PbPu(AsO4)2 (C2/m) was studied in r²SCAN, where its VBM offset between the two spin channels equals 0.77 eV and its spin splitting between the conduction band edges equals 1.08 eV.

VSn₂RbF₈ (P1̄) was studied in r2SCAN+U+rVV10, where its VBM offset between the two spin channels equals 0.54 eV and its spin splitting between the conduction band edges equals 1.22 eV.

Within r2SCAN+U+rVV10, RbK2TiBr6 (P1) is found to have a VBM offset between the two spin channels of 1.11 eV and a spin splitting between the conduction band edges of 0.67 eV.

Within r²SCAN, W₂GdLiO₈ (P1̄) is found to have a VBM offset between the two spin channels of 0.03 eV and a spin splitting between the conduction band edges of 0.01 eV.

VTl₂KCl₆ (R3̄) was studied in r2SCAN+U+rVV10, where its VBM offset between the two spin channels equals 0.63 eV and its spin splitting between the conduction band edges equals 1.22 eV.

Within r2SCAN+U, HgCuAg₂F₆ (P2₁/c) is found to have a VBM offset between the two spin channels of 0.01 eV and a spin splitting between the conduction band edges of 0.04 eV.

Within r2SCAN+U, RbMnP₂O₈ (P1̄) is found to have a VBM offset between the two spin channels of 0.24 eV and a spin splitting between the conduction band edges of 2.66 eV.

V₂O₅H₂ (C2/m) was studied in r2SCAN+U+rVV10, where its VBM offset between the two spin channels equals 1.32 eV and its spin splitting between the conduction band edges equals 0.84 eV.

Within r2SCAN+U, SnCrLiF₆ (P312) is found to have a VBM offset between the two spin channels of 0.37 eV and a spin splitting between the conduction band edges of 0.93 eV.

Bi2MnCl8 (C2/m) was studied in r2SCAN+U+rVV10, where its VBM offset between the two spin channels equals 0.78 eV and its spin splitting between the conduction band edges equals 0.03 eV.

Within r2SCAN+U, Bi₆CoO₁₆S₂ (C2) is found to have a VBM offset between the two spin channels of 0.49 eV and a spin splitting between the conduction band edges of 0.03 eV.

Cr₂YGdO₈ (I4̄m2) was studied in r2SCAN+U, where its VBM offset between the two spin channels equals 2.19 eV and its spin splitting between the conduction band edges equals 0.81 eV.